First-principles data

compound & symmetry & case & theory & remark & substitution energy [eV] \\
\hline
cubic Y4O & Pm-3m & N_O, 1 of 8 replaced & SevenNet-0 (machine-learned potential) & - & 2.61 \\
orthorhombic ordered CdSe0.5Te0.5 & Pmc21 & Sb_Se, 1 of 8 replaced & MS-PBEl & doubtful: it includes the strain energy of another functional's geometry & 2.04 \\
cubic Y3PbC & Pm-3m & Ge_Pb, 1 of 8 replaced & r2SCAN & - & 0.31 \\
orthorhombic CaPd3Si2 & Imm2 & Al_Si (site 2 of 2), 1 of 12 replaced & PBEsol & - & -0.37 \\